Simulation summary

Calculations on a neutral K vacancy (next to 4 Bi, 1 K, 3 Na and 3 Rb) in RbK3Na2Bi2 [P3m1] (32-atom supercell, elemental reference states) with r2SCAN-L (remark: doubtful: it includes the strain energy of another functional's geometry) yield a defect formation energy of 1.0 eV.
Calculations on a neutral Fe-on-Ti antisite in TiFe4In [F-43m] (24-atom supercell, elemental reference states) with DFT (r2SCAN) (remark: doubtful) yield a defect formation energy of 1.5 eV.
Calculations on a neutral C vacancy (site 1 of 3) in TaNb4C5 [R-3m] (40-atom cell, from the pure elements) with BEEF-vdW (remark: doubtful: it includes the strain energy of another functional's geometry) yield a defect formation energy of 0.3 eV.
Calculations on a neutral Ti vacancy in TiNb3C3 [R3m] (28-atom supercell, elemental reference states) with DFT (r2SCAN) yield a defect formation energy of 5.1 eV.